| Compound | System | Functional | Remark | Result |
|---|---|---|---|---|
| uncovered Cu(110) surface | reaction N2H4 → NH2* + NH2* (dissociative adsorption), surface cell area 1.08 nm² | r2SCAN+rVV10 | a structure isn't fully relaxed | ΔE_ZPE of the intrinsic activation barrier (adsorbed state → TS) -0.16 eV; zero-point energy correction to the transition-state energy relative to the separated reactants -0.07 eV |
| otherwise bare Ge(001)-(2×1) | reaction SnH2* → SnH* + H* (decomposition of an adsorbed fragment; the group's H moves to a surface Ge atom that is bonded to its site) bridging neighbouring atoms of two dimers in one row (Ge and Ge), surface cell area 2.56 nm² | r2SCAN+rVV10 | the surface rearranged as it relaxed | zero-point energy difference between transition state and initial state -0.06 eV |